Computed values

At the r²SCAN level, an In atom (bonded to 5 O at 2.03 to 2.24 Å) in InGaZnO₄ quenched into the amorphous state at 270 K ps⁻¹ (defect-free, quenched sample 8) (remark: such values missed their lab check, which had only other elements; a learned potential made the glass) shows a ¹¹⁵In quadrupole coupling C_Q (eQV_zz/h) of -305 MHz and an EFG asymmetry parameter η of 0.81.